First-principles data

[r2SCAN+rVV10] one H atom on free-standing graphene with a four-atom hole (one C and its three neighbours) (remark: not checked against measurements; roughly relaxed, and needn't be a minimum or a saddle): total energy referenced to the isolated atom, held at the widest channel's constriction = 0.41 eV
[HSE06+rVV10 on r2SCAN+rVV10 geometries] one Re adatom on defective free-standing monolayer 1T-PtSe2 (one Pt vacancy) (remark: the same calculation in r2SCAN+rVV10 missed its lab check; the top is a crossing of two electronic states): transition-state energy for penetration relative to the free atom = -2.45 eV